DFT results

Sn2Ac2O7 (Fd-3m), point defect V_O[0], O-rich by r²SCAN -> energy of formation 4.85 eV